DFT results

1. Al0.5Tb0.5B2 in P6/mmm, randomly substituted solid solution: DFT (r2SCAN) (remark: The cell didn't keep the structure that is given, since its atoms moved up to 1.0 Å from their sites, so its values are those of a distorted form) formation energy -0.3 eV per atom
2. GdHBr2 in P63/mmc: r²SCAN+rVV10 formation energy -1.7 eV per atom
3. IrSnS4 in C2/m: r²SCAN+rVV10 formation energy -0.4 eV per atom
4. rock-salt SnAs in Fm-3m: DFT (r2SCAN) formation energy 0.0 eV per atom
5. Sr0.762Ca2.238SnO in Pm-3m, randomly substituted solid solution: r²SCAN+rVV10 formation energy -1.8 eV per atom
6. Pb0.867Ag0.133Te in Fm-3m, randomly substituted solid solution: r²SCAN+rVV10 formation energy -0.4 eV per atom
7. Sr5(PO4)3F in P63/m: DFT (r2SCAN) formation energy -3.3 eV per atom
8. Mg7Al22O40 in Cm: DFT (r2SCAN) formation energy -3.2 eV per atom
9. V4SrO10 in P-1: r²SCAN+U formation energy -2.6 eV per atom
10. SrP2 in P21/c: DFT (r2SCAN) formation energy -1.0 eV per atom
11. LaY0.5In0.5O3 in Pnma, randomly substituted solid solution: DFT (r2SCAN) formation energy -3.3 eV per atom
12. Fe2YbGe2 in I4/mmm: DFT (r2SCAN) formation energy -0.4 eV per atom